First-principles data

hydroxyl-covered m-HfO$_{2}$($\bar{1}$11) with terminal OH at 2.3/nm², bridging OH at 2.3/nm² and H$_{2}$O at 2.3/nm², surface Hf atom (bonded to 7 O, and to F of the adsorbate; 2.4 Å below the adsorbate-free surface's top heavy atom) beside intact adsorbed MoF6, coverage 0.76 per nm² | r2SCAN+rVV10 (remark: a bond of the surface opens) | length of the shortest hafnium–oxygen bond: 1.99 Å | maximum bond distance r$_{max}$(Hf–O): 2.41 Å | length of the Hf-F bond to the adsorbed species: 2.40 Å